revPBE+D3(BJ) run on NaGaSiGeO6 (C2) (remark: doubtful: it includes the strain energy of another functional's geometry) finished: energy of mixing from NaGaSi2O6 and NaGaGe2O6 in the C2/c structure = 4.872 meV/atom